Computed values

PBEsol ΔSCF on HSE06 geometries predicts that a Si atom (bonded to 4 O at 1.60 to 1.62 Å; bonded to the added O; 0.3 Å into the Si from the interface) at interstitial O (charge 0; 0.1 Å into the Si from the interface) in a stack of SiO2 on Si(001) under 1.5% biaxial compression (remark: atoms' shifts narrowly missed their lab check; one small model of the interface; the frozen core made Si's shifts 12% too large in test molecules) has a Si 2p core-level shift relative to the same atom in the defect-free structure of 0.87 eV, an initial-state contribution to the Si 2p core-level shift relative to the same atom without the defect of 0.35 eV and a final-state contribution to the Si 2p core-level shift relative to the same atom without the defect of 0.52 eV.
HSE06 ΔSCF gives a Si atom (bonded to 2 O at 1.63 to 1.69 Å and 1 C at 2.15 Å; 2.6 Å from the defect's centre; 1.5 Å into the amorphous SiO2 from the interface) at interstitial C (charge 0; 0.9 Å into the 4H-SiC from the interface) in a stack of SiO$_2$ on a 4H-SiC(1$\bar{1}$00) substrate (remark: atoms' shifts narrowly missed their lab check; one small model of the interface; includes a wider rearrangement of the stack; atoms move off their sites; the frozen core made Si's shifts 12% too large in test molecules; includes this model's interface dipole) a Si 2p binding energy shift with respect to the average in the interior of defect-free 4H-SiC of -0.09 eV.